DFT results

## Ac3 Cu2 O9 Rh1 (C2/m)
DFT (r2SCAN) results
convex hull distance ΔE_hull: 22 meV atom⁻¹
energy of cohesion: 5.57 eV/atom
crystallographic density D_x: 9.35 g/cc
formation energy with SOC: -2.277 eV/atom